## LiCH₃S₃ (No. 33), point defect V_H× (site 3 of 3), 64-atom cell
PBE+D4 results
net spin magnetization integrated over the cell: 1.005 μ_B
largest atomic spin magnetic moment: 0.249 μ_B